Calculated properties

[unimolecular rate theory on ωB97M-V//PBE0-D3(BJ)] gaseous CH3C(CH2)CH3, 10 Pa in 100 Pa of N2 (remark: this method missed its lab check on main-group rates; faster routes may be missing): lg(k_upper / s⁻¹) at 100 °C, one-step unimolecular decomposition, sum over channels = -34.8, lg(k_upper / s⁻¹) at 200 °C, one-step unimolecular decomposition, sum over channels = -23.9, lg(k_upper / s⁻¹) at 300 °C, one-step unimolecular decomposition, sum over channels = -16.7, lg(k_upper / s⁻¹) at 400 °C, one-step unimolecular decomposition, sum over channels = -11.6